Simulation summary

DFT (r2SCAN) gives an O atom (bonded to 2 In, 1 Ga and 1 Zn at 1.92 to 2.27 Å) in amorphous InGaZnO4 with a low mass density of 5.53 g cm⁻³ (defect-free, quenched sample 5) (remark: such values missed their lab check; a learned potential made the glass; the sign means little, as η is near 1) a NQCC C_Q for ¹⁷O of -1.80 MHz and an EFG asymmetry parameter η of 0.93. DFT (r2SCAN) predicts that an O atom (bonded to 2 In and 1 Ga at 1.85 to 2.06 Å) in amorphous In-Ga-Zn oxide (In:Ga:Zn = 3:1:2) (defect-free, quenched sample 5) (remark: such values missed their lab check; a learned potential made the glass) has a NQCC C_Q for ¹⁷O of 5.91 MHz and an EFG asymmetry parameter η of 0.12.